crystal, symmetry, system, functional, remark, result
Sc2PBi, P63/mmc, -, hybrid DFT (HSE06), -, electronic density of states near the Fermi level (within about 0.2 eV) 0.336 states/eV per atom
Ir-Pt compound Ir5Pt, P4/mmm, "(110) surface, 5.8 Å thick", DFT (r2SCAN), -, electronic density of states near the Fermi level (within about 0.2 eV) 1.296 states/eV per atom
Ti-Nb-Sn compound Ti2NbSn, Cmcm, "(001) surface, 9.4 Å thick", DFT (PBEsol), -, electronic density of states near the Fermi level (within about 0.2 eV) 1.118 states/eV per atom
(010)-oriented iron diantimonide surface, Pnnm, 6.4 Å thick, DFT (PBEsol), -, electronic density of states near the Fermi level (within about 0.2 eV) 0.846 states/eV per atom; electron spin polarization in an energy window around EF -37.23 %; maximum site-projected spin moment 1.621 μ_B
Mn-Fe-Ni compound MnFeNi2, Pmmm, "(110) surface, 4.0 Å thick", DFT (PBEsol), "not the ground state; doubtful: the cells may differ in a second way, such as a distortion that only some of them made, so their differences needn't come from the stated change", electronic density of states near the Fermi level (within about 0.2 eV) 0.908 states/eV per atom; electron spin polarization in an energy window around EF -54.64 %; maximum site-projected spin moment 3.515 μ_B
Y-Co-Zn compound Y2CoZn, Fm-3m, "(110) surface, 12.0 Å thick", DFT (r2SCAN), -, electronic density of states near the Fermi level (within about 0.2 eV) 0.820 states/eV per atom
Mg4ZrZn5, P4/mmm, "(110) surface, 9.1 Å film", WC, -, electronic density of states near the Fermi level (within about 0.2 eV) 0.457 states/eV per atom
(11-20)-oriented SrHfB2C2 surface, P-3m1, 5.9 Å thick, DFT (PBEsol), -, electronic density of states near the Fermi level (within about 0.2 eV) 0.382 states/eV per atom
cerium scandium silicide CeScSi, I4/mmm, "(001) surface, 7.8 Å thick", PBEsol+SOC, -, electronic density of states near the Fermi level (within about 0.2 eV) 3.612 states/eV per atom; maximum site-projected spin moment 0.913 μ_B; maximum on-site orbital magnetic moment (absolute value) 0.689 μ_B
Pd-Ni-In compound PdNiIn3, P-3m1, -, HSE12s, -, electronic density of states near the Fermi level (within about 0.2 eV) 0.259 states/eV per atom
Pt-Cu-Al compound Pt2CuAl, I4/mmm, "(100) surface, 9.9 Å thick", DFT (r2SCAN), -, electronic density of states near the Fermi level (within about 0.2 eV) 0.334 states/eV per atom
RhAu4, -, "(101) film, about 10 Å thick ({531} on the underlying cubic axes)", hybrid DFT (HSE06), doubtful, electronic density of states near the Fermi level (within about 0.2 eV) 0.378 states/eV per atom
molybdenum cobalt nickel silicide Mo2CoNiSi2, R3m, -, DFT (PBEsol), -, electronic density of states near the Fermi level (within about 0.2 eV) 1.017 states/eV per atom; G_VRH 66.57 GPa; VRH Young's modulus 181.1 GPa; C11 306.7 GPa; C12 169.5 GPa; C13 175.8 GPa
strontium iron boride SrFeB, P4/nmm, "(100) surface, 7.4 Å thick", optB88-vdW, -, electronic density of states near the Fermi level (within about 0.2 eV) 0.790 states/eV per atom; electron spin polarization in an energy window around EF -39.64 %; maximum site-projected spin moment 0.641 μ_B
(110)-oriented L21 ScPd2Ga surface, -, 6.7 Å thick, DFT (PBEsol), -, electronic density of states near the Fermi level (within about 0.2 eV) 0.644 states/eV per atom
Ni-Cu-Ga compound Ni3Cu2Ga, Cmmm, "(100) surface, 11.0 Å thick", DFT (PBEsol), -, electronic density of states near the Fermi level (within about 0.2 eV) 0.627 states/eV per atom